Calculated properties

antiferrodistortive SrTiO3, Ti vacancy, N↑ − N↓ equivalent to 1 μB at q = -1 and 0 μB at q = -2, higher-lying local minimum at q = -1
functional: DD-r2SCAN + one-dimensional multiphonon theory with HSE06 coupling
remark: one charge is never the lowest (negative U); depends on the cell's size; may include a distortion of the host itself; such values missed their lab check badly, and real capture can be far faster
direct multiphonon capture cross-section at 300 K (electron capture at charge -1): 2.4e-19 cm²

monoclinic HfO2 (P21/c), Nb on Hf's site next to interstitial H, net spin 1 μB at charge +1 and 0 μB at charge 0, in a metastable form at charge +1
functional: HISS + one-dimensional multiphonon theory with HSE06 coupling
remark: a lower electronic state was found; one vibration describes it poorly; near or past the s-wave limit, so it only shows fast capture; such values missed their lab check badly, and real capture can be far faster
direct multiphonon capture cross-section at 300 K (electron capture at charge +1): 2.5e-12 cm²

4H-SiC, Si vacancy paired with B replacing C, Si_h–C_k site pair, total magnetization 0 μ_B (q = +3) and 1 μ_B (q = +2)
functional: r2SCAN + one-dimensional multiphonon theory with HSE06 coupling
remark: it has rearranged away from the named sites; the spin is unsure; may be a broken-symmetry spin state; one charge is never the lowest (negative U); the repulsion is overstated; such values missed their lab check badly, and real capture can be far faster
direct multiphonon capture cross-section at 300 K (hole capture at charge +2): 4e-20 cm²

InGaZnO4 (P2/m), Zn vacancy paired with Al replacing Ga, ordered cations, spin moment of 1 μB in the -1 charge state and 0 μB in the -2 charge state
functional: HSE06 + one-dimensional multiphonon theory
remark: one charge is never the lowest (negative U); the carrier changes its orbital on the way; such values missed their lab check badly, and real capture can be far faster
direct multiphonon capture cross-section at 300 K (electron capture at charge -1): 5.2e-19 cm²
direct multiphonon capture cross-section at 150 K (electron capture at charge -1): 1e-19 cm²
direct multiphonon capture cross-section at 450 K (electron capture at charge -1): 1.1e-18 cm²
direct multiphonon capture coefficient at 300 K (electron capture at charge -1): 1.2e-11 cm³/s
activation energy of the capture cross-section near 300 K (electron capture at charge -1): 0.05 eV

InP, Ru replacing In, spin-polarized, total moment 0 μB at charge state +1 and 1 μB at charge state 0
functional: r2SCAN + one-dimensional multiphonon theory with HSE06 coupling
remark: other routes probably dominate; such values missed their lab check badly, and real capture can be far faster
direct multiphonon capture cross-section at 300 K (hole capture at charge 0): 3.3e-20 cm²

AlN, Mo replacing Al, spin-polarized, total moment 2 μB at charge state +1 and 1 μB at charge state 0
functional: HISS + one-dimensional multiphonon theory with HSE06 coupling
remark: the spin is unsure; from an extrapolated curve; other routes probably dominate; depends on where the coupling is taken; such values missed their lab check badly, and real capture can be far faster
direct multiphonon capture cross-section at 300 K (electron capture at charge +1): 2.6e-22 cm²

wurtzite GaN (P63mc), Si on Ga's site next to a vacancy of Ga, net spin 1 μB at charge -1 and 0 μB at charge -2
functional: HISS + one-dimensional multiphonon theory with HSE06 coupling
remark: such values missed their lab check badly, and real capture can be far faster
direct multiphonon capture cross-section at 300 K (electron capture at charge -1): 6.6e-22 cm²

rutile GeO2 (P42/mnm), Hg on Ge's site, net spin 1 μB at charge -1 and 0 μB at charge -2
functional: HISS + one-dimensional multiphonon theory with HSE06 coupling
remark: other routes probably dominate; such values missed their lab check badly, and real capture can be far faster
direct multiphonon capture cross-section at 300 K (electron capture at charge -1): 2.3e-22 cm²